Computed values

LAK on r2SCAN geometries gives a Zn atom (bonded to 4 O at 1.97 to 2.02 Å) in amorphous In-Ga-Zn oxide (In:Ga:Zn = 1:1:2) (defect-free, quenched sample 5) (remark: such values missed their lab check; a learned potential made the glass) a ⁶⁷Zn NQCC (C_Q) of -10.8 MHz.
DFT (r2SCAN) gives an extra Al atom in fluorosilicate glass (SiOF) with 7% F (charge +1, mean over cells' lowest sites) (remark: the glass is a bond-switching model) a q_Bader(Al) of 2.54 e and a net magnetic moment (spin) of 0 μB.
harmonic transition-state theory on rev-vdW-DF2 predicts that CHCHCHCHCHCH2CHC* → CHCHCHCHCHCHCHC* + H* on the Al-terminated θ-CuAl2(001) surface (remark: this method missed its lab check on barriers) has a log10(kf/s⁻¹) at 200 °C of 4.0, a log10(kf/s⁻¹) at 300 °C of 5.7, a log10(kf/s⁻¹) at 400 °C of 6.9 and a base-10 logarithm of the per-site reverse rate constant in s⁻¹ at 300 °C and unit coverages of 6.1.
RPBE on r2SCAN geometries gives Ru on Sc's site in Al3Sc in Pm-3m (remark: not checked against measurements) a dissolution energy of Ru with elemental bulk Ru and Sc as reference states of 1.36 eV.
rev-vdW-DF2 predicts that CCCHCHCC adsorbed on Mo(321) has a nearest-neighbour C_ads–Mo_surf distance of 2.04 angstrom, a longest C–C bond in the adsorbed species of 1.44 angstrom and a d(C–H) in the adsorbate of 1.09 angstrom.
detailed balance with unit sticking on optB88-vdW//rev-vdW-DF2 gives C6H6 adsorbed on C49 TiSi2(021) with Si termination (a < c < b setting) (remark: the same calculation in rev-vdW-DF2 missed its lab check on binding energies) a log10(k_des/s⁻¹) at 200 °C of 9.6, a log10(k_des/s⁻¹) at 300 °C of 10.5 and a log10(k_des/s⁻¹) at 400 °C of 11.1.
hybrid DFT (HSE06) gives Ni on Zn's site in wurtzite ZnO in P63mc (charge +1, spin 3/2, about C3v symmetry, nucleus: Zn with 4 O at 1.96 to 2.03 Å, 3.22 Å from the atom with the most spin, mean of 3 alike) (remark: the isotropic part lacks core polarization) an a_iso(⁶⁷Zn) of -0.92 MHz and a ⁶⁷Zn anisotropic hyperfine constant b (A∥ = a + 2b) of 0.24 MHz.
r2SCAN+rVV10//rev-vdW-DF2 predicts that star-C4 adsorbed on Si-terminated MnP-type RhSi(011) (axes b < a < c) (star-C4: three bare carbon atoms around a fourth) (remark: the same calculation in rev-vdW-DF2 missed its lab check) has a formation energy w.r.t. CH4(g) + H2(g) of 10.68 eV.
DFT (r2SCAN) gives an O atom (bonded to 2 In, 1 Ga and 1 Zn; 2.45 Å from the defect) at an O vacancy holding one H (charge -1; as H on metal; the missing O was bonded to 2 In, 1 Ga and 1 Zn; nearest metals In at 2.1 Å, Ga at 2.1 Å, Zn at 2.2 Å, In at 2.3 Å and Zn at 3.3 Å) in amorphous InGaZnO4 (remark: not checked against measurements; a learned potential made the glass; it may ionize in a larger cell; metals trap two of the electrons, and in HSE06 such forms are almost never as stable as charge +1; without the cell's charged background, about 0.2 eV higher per unit of positive charge; with the core hole its sign may differ) an O 1s binding energy shift without final-state effects, relative to the O average in the defect-free film of 0.20 eV and an initial-state ΔBE(O 1s) vs. the same atom without the defect of -0.11 eV.
one-shot HSE06 on r2SCAN+rVV10 orbitals and geometries predicts that a cubic HfO2 (111) slab model (space group P-43m, 4 cation layers, no substrate) (bare slab, symmetry preserved) (remark: this method missed its lab check; keeps its phase only while its symmetry is held; the k-mesh can miss a band edge) has an ionization energy from the bulk VBM at the surface with the higher vacuum level of 8.43 eV and a bulk-based ionization potential (IP) of the surface with lower E_vac of 8.38 eV.
HSE06 + Boltzmann transport with a constant relaxation time predicts that LuNiBC in P4/nmm, #129 (geometry optimized at the r²SCAN level) (remark: the same calculation in r2SCAN missed its lab check on Hall coefficients for a constant mean free path; a component's sign depends on the scattering that is assumed) has an ordinary RH at 295 K (H ∥ a, low-field limit, negative if electron-like) of -6.21 ×10⁻¹⁰ m³/C, an ordinary Hall resistivity per unit field ρH/B at 295 K for weak B along c (negative for electron-like conduction) of -0.407 ×10⁻¹⁰ m³/C and an ordinary Hall coefficient R0 in the weak-field limit at 295 K, averaged over directions (negative for electron-like carriers) of -4.28 ×10⁻¹⁰ m³/C.
DFT (PBEsol) gives a 6-atom Sb cluster on bare β-Mo2N(001) (most stable flat-lying geometry) a shortest Sb-Sb distance in the cluster of 2.81 angstrom, a nearest-neighbour distance to surface Mo of 2.79 angstrom, a Bader charge transfer from the cluster to the support (positive when the cluster loses electrons) of -1.06 e, a net spin magnetisation of the cluster by Hirshfeld partitioning of 0.0 μB and a cluster–support adhesion energy, E_adh (gas-phase cluster fixed in the adsorbed geometry as reference, positive for binding) of 20.15 eV.
r2SCAN+rVV10 gives a rearranged form of amorphous Ta2O5 with OH, after adsorbing 3.1 HF per nm² (1.27 nm² cell) (remark: one patch of a glass that a learned potential made) a mean net atomic charge (Bader) of added F with 1 Ta neighbors of -0.71 e and a mean F-Ta bond distance for added F coordinated to 1 Ta of 1.926 angstrom.
ωB97X-D3(BJ) gives gaseous TaCl3(OtBu)⁺ (singlet, cation of: (tert-butoxo)trichlorotantalum) a ZPE of 3.556 eV.
DFT (r2SCAN) predicts that interstitial H in amorphous In-Ga-Zn oxide (In:Ga:Zn = 1:3:2) (168-atom sample no. 2, Fermi level at the conduction band minimum, against ½H2) (remark: a learned potential made the glass; not checked against measurements) has a minimum formation energy among the sites for charge +1 of -0.91 eV and a formation energy at the most stable site in charge state -1 (hydride only at charge -1) of 0.67 eV.
LAK on r2SCAN geometries gives an O atom (neighbours Ga at 1.87 Å (which has 3 O), Ga at 1.94 Å (4 O), In at 2.04 Å (4 O); 2.58 Å from the defect) at an O vacancy (charge +1; the missing O was bonded to 1 In and 2 Ga; nearest metals Ga at 1.8 Å, Ga at 1.9 Å, In at 2.3 Å, In at 3.5 Å and Ga at 3.6 Å) in amorphous InGaO_x (In/Ga = 1/1) (remark: not checked against measurements; a learned potential made the glass; this form is never the stable one in HSE06) an A_iso(¹⁷O) of -58.7 MHz, a ¹⁷O hyperfine tensor eigenvalue closest to zero of -46.8 MHz, an intermediate-magnitude principal value of the ¹⁷O hyperfine tensor of -47.0 MHz and a principal ¹⁷O hyperfine coupling constant of largest magnitude of -82.4 MHz.